the Ni adatom defect in free-standing monolayer phosphorene was studied in HSE06 (remark: such sites, shapes and spins missed their lab check), where its vertical height of Ni above the outermost atomic layer of the monolayer, charge state 0 equals 0.98 angstrom, its QB(Ni) at q = 0 equals 0.08 e, its N_↑ − N_↓ (q = -1) equals 1 Bohr magnetons, its d(Ni–P) to the nearest neighbour at q = -1 equals 2.20 angstrom, its vertical height of Ni above the outermost atomic layer of the monolayer, charge state -1 equals 0.37 angstrom and its QB(Ni) at q = -1 equals 0.28 e.
Within HSE06, a single Ni atom adsorbed on a suspended 2H-MoS2 monolayer (remark: such sites, shapes and spins missed their lab check) is found to have a vertical height of Ni above the outermost atomic layer of the monolayer, charge state 0 of 0.98 angstrom and a QB(Ni) at q = 0 of 0.32 e.
an adatom of Ni on free-standing monolayer 2H-WSe2 was studied in HSE06 (remark: such sites, shapes and spins missed their lab check), where its vertical height of Ni above the outermost atomic layer of the monolayer, charge state 0 equals 0.97 angstrom and its QB(Ni) at q = 0 equals 0.13 e.